formula & symmetry & system & method & remark & highest optical phonon frequency at Γ [cm^-1] \\
\hline
MgTiRhGa & F-43m & - & DFT (PBEsol) & without LO-TO splitting & 341 \\
TaIr2B4 & Immm & - & DFT (PBEsol) & without LO-TO splitting & 767 \\
Ru2Si & Fm-3m & at p = 8 GPa & CHGNet 0.3.0 (machine-learned potential) & without LO-TO splitting & 306 \\
Nb4C2PS & P-6m2 & - & SevenNet-l3i5 (machine-learned potential) & without LO-TO splitting & 502 \\
Ba2Sb2O7 & Imma & in the unit cell of Sr2Sb2O7 & r2SCAN meta-GGA & without LO-TO splitting & 826 \\
La3In2Ga & P-3m1 & +1.5% [11-20] uniaxial strain & HSE06 hybrid DFT & without LO-TO splitting & 147 \\
WMo2 & P-1 & -3% isotropic strain within the (010) plane & DFT (PBEsol) & without LO-TO splitting & 281 \\
CaPdCu2 & R3m & - & HSE06 hybrid DFT & without LO-TO splitting & 220 \\
indium antimony telluride & Immm & - & r2SCAN meta-GGA & without LO-TO splitting & 126 \\
TaCu2Al3 & P4mm & - & MACE-MPA-0 (machine-learned potential) & without LO-TO splitting & 274 \\
TaZr2Se6 & P-3m1 & - & rVV10 & without LO-TO splitting & 260 \\
KCdSbCl6 & P312 & - & HISS+SOC & without LO-TO splitting & 257 \\
V4NiPd & Cmmm & -3% isotropic strain within the (001) plane & SevenNet-l3i5 (machine-learned potential) & without LO-TO splitting & 257 \\
Rb2NaZnF6 & I4/mmm & on the lattice of K2NaZnF6 & HSE06 hybrid DFT & without LO-TO splitting & 494 \\
Al7P2As3Sb2 & R3m & -1.5% biaxial strain in the (10-10) plane & DFT (PBEsol) & without LO-TO splitting & 450 \\
Hf2ZrS3Se3 & P3m1 & - & HSE06+D3 & without LO-TO splitting & 337 \\